## C2/m β-Ga2O3 with 5.56% Cl-for-O substitution (3.2×10²¹ dopants per cm³), periodic array of neutral dopants, site beside 3 Ga (1 of them tetrahedral), at the undoped r2SCAN lattice, no spin-orbit coupling
HSE06 on r²SCAN geometries results
remark: not checked against measurements
root-mean-square matrix element for electron scattering by dopants, multiplied by the cell volume, at wavevector transfer 0.87 Å⁻¹ and 1.74 eV from the band edge: 33 eV Å³

## SnO2 (P42/mnm) with Sb on 2.08% of the Sn sites (5.7×10²⁰ cm⁻³), periodic array of neutral dopants, at the undoped r2SCAN lattice, no spin-orbit coupling
DFT-r2SCAN results
remark: not checked against measurements
root-mean-square matrix element for electron scattering by dopants, multiplied by the cell volume, at wavevector transfer 0.57 Å⁻¹ and 1.07 eV from the band edge: 110 eV Å³

## InAs (F-43m) with P on 6.25% of the As sites (1.1×10²¹ cm⁻³), periodic array of neutral dopants, at the undoped r2SCAN+rVV10 lattice, no spin-orbit coupling
DFT-r2SCAN results
remark: not checked against measurements
root-mean-square matrix element for electron scattering by dopants, multiplied by the cell volume, at wavevector transfer 1.03 Å⁻¹ and 1.19 eV from the band edge: 2 eV Å³

## GaAs (F-43m) with Ge on 6.25% of the Ga sites (1.4×10²¹ cm⁻³), periodic array of neutral dopants, at the undoped r2SCAN lattice, no spin-orbit coupling
DFT-r2SCAN results
remark: not checked against measurements
root-mean-square matrix element for electron scattering by dopants, multiplied by the cell volume, at wavevector transfer 1.11 Å⁻¹ and 0.41 eV from the band edge: 89 eV Å³

## bulk ZnO (P63mc) in which hydrogen occupies 2.78% of the oxygen positions (impurity density 1.2×10²¹ cm⁻³), non-SOC calculation, ordered array of charge-neutral dopants, undoped r2SCAN cell parameters, dopant point group 3m
LAK on r²SCAN geometries results
remark: not checked against measurements; another form is close in energy, and other methods may prefer it
root-mean-square matrix element for electron scattering by dopants, multiplied by the cell volume, at wavevector transfer 0.60 Å⁻¹ and 1.05 eV from the band edge: 150 eV Å³

## bulk ZnO (P63mc) in which bromine occupies 6.25% of the oxygen positions (impurity density 2.6×10²¹ cm⁻³), neutral dopants arranged periodically, fixed undoped r2SCAN cell, without spin-orbit interaction
HSE06 on r²SCAN geometries results
remark: not checked against measurements
root-mean-square matrix element for electron scattering by dopants, multiplied by the cell volume, at wavevector transfer 0.60 Å⁻¹ and 1.05 eV from the band edge: 89 eV Å³

## heavily doped InGaZnO4 (R3m) in which 1.4×10²¹ aluminum atoms per cm³ replace 11.1% of the gallium atoms, gallium and zinc occupying different crystal layers, neutral dopant superlattice, r2SCAN cell parameters of the undoped host, SOC excluded
HSE06 on r²SCAN geometries results
remark: not checked against measurements
root-mean-square matrix element for electron scattering by dopants, multiplied by the cell volume, at wavevector transfer 0.73 Å⁻¹ and 1.51 eV from the band edge: 33 eV Å³

## antimony-doped SiGe (F-43m) with a dopant concentration of 8.7×10²⁰ atoms/cm³ (3.7% of the germanium replaced), ordered alloy phase, periodic dopants in the neutral charge state, undoped r2SCAN lattice vectors, spin-orbit effects omitted
TASK on r²SCAN geometries results
remark: not checked against measurements
root-mean-square matrix element for electron scattering by dopants, multiplied by the cell volume, at wavevector transfer 1.07 Å⁻¹ and 0.12 eV from the band edge: 25 eV Å³

## Hf-doped SnO2 (P42/mnm, 4.17% of Sn sites substituted, 1.1×10²¹ cm⁻³), neutral dopants arranged periodically, fixed undoped r2SCAN cell, without spin-orbit interaction
LAK on r²SCAN geometries results
remark: not checked against measurements
root-mean-square matrix element for electron scattering by dopants, multiplied by the cell volume, at wavevector transfer 0.65 Å⁻¹ and 1.50 eV from the band edge: 62 eV Å³

## P-substituted 4H-SiC (P63mc, 6.25% of Si atoms replaced, dopant density 3.0×10²¹ cm⁻³), periodically repeated neutral dopants, k site coordinated by 4 C, r2SCAN lattice constants of the pristine host, site symmetry 3m, no SOC
HSE06 on r²SCAN geometries results
remark: not checked against measurements; another form is close in energy, and other methods may prefer it
root-mean-square matrix element for electron scattering by dopants, multiplied by the cell volume, at wavevector transfer 1.18 Å⁻¹ and 0.00 eV from the band edge: 20 eV Å³

## Si (Fd-3m) with Sn on 1.56% of the Si sites (7.7×10²⁰ cm⁻³), periodic array of neutral dopants, at the undoped r2SCAN lattice, no spin-orbit coupling
HSE06 on r²SCAN geometries results
remark: not checked against measurements
root-mean-square matrix element for electron scattering by dopants, multiplied by the cell volume, at wavevector transfer 0.58 Å⁻¹ and 0.04 eV from the band edge: 7 eV Å³

## As-doped 3C-SiC (F-43m) with 3.7% of the Si sites substituted (1.8×10²¹ cm⁻³), neutral dopants arranged periodically, fixed undoped r2SCAN cell, without spin-orbit interaction
TASK on r²SCAN geometries results
remark: not checked against measurements
root-mean-square matrix element for electron scattering by dopants, multiplied by the cell volume, at wavevector transfer 0.96 Å⁻¹ and 0.89 eV from the band edge: 18 eV Å³